First-principles data

We ran DFT-PBEsol on the (110) surface of Pt2Mo-type MoNi2 in Immm, #71 (film 10.5 angstroms in thickness) and found that its surface energy γ is 2.58 J/m^2.
When the (110) surface of TiNbSi4 in F222, #22 (film 6.2 angstroms in thickness) is calculated with DFT-PBEsol, the surface energy γ is 2.68 J/m^2.
We ran DFT-PBE on the (11-20) surface of hcp Al in P63/mmc (5.7 Å film) and found that its surface energy γ is 0.91 J/m^2. In experiments on Al (fcc, Fm-3m), the mean surface energy is 1.085 J/m² (polycrystal).
When the (10-10) surface of wurtzite GaP in P63mc (9.9 Å film) is calculated with SevenNet-l3i5+D3(BJ) (machine-learned potential), the surface energy γ is 0.88 J/m^2. Experiment gives GaP (zinc-blende, F-43m) a surface energy of 1.9 J/m² ((110) face).
We ran DFT-PBE on the (111) surface of L12 Ni3Fe (film 4.1 angstroms in thickness) and found that its surface energy γ is 2.02 J/m^2.
We ran r2SCAN+rVV10 on the (010) surface of Si2N2O in Cmc21 (11.0 Å film) and found that its surface energy γ is 2.42 J/m^2.
We ran PET-OMat-S (machine-learned potential) on the (010) surface of α-ZrSi in Pnma (9.5 Å film) and found that its surface energy γ is 1.77 J/m^2.
We ran DFT-PBEsol on the (11-20) surface of ordered InP0.8Sb0.2 in R3m, #160 (film 6.4 angstroms in thickness) and found that its surface energy γ is 0.61 J/m^2.
When the (0001) surface of corundum-type In2O3 (film 12.3 angstroms in thickness) is calculated with RPBE (remark: doubtful: it includes the strain energy of another functional's geometry), the surface energy γ is 1.08 J/m^2.
When the (100) surface of ZrAgZnC2 in I-4m2, #119 (film 6.1 angstroms in thickness) is calculated with revPBE (remark: doubtful: it includes the strain energy of another functional's geometry), the surface energy γ is 0.76 J/m^2.
When the (100) surface of IrCuAl4 in I422, #97 (film 6.1 angstroms in thickness) is calculated with SevenNet-0 (machine-learned potential), the surface energy γ is 1.29 J/m^2.
When the (010) surface of WMoC in Pna2_1, #33 (film 12.2 angstroms in thickness) is calculated with MACE-MPA-0 (machine-learned potential), the surface energy γ is 3.23 J/m^2.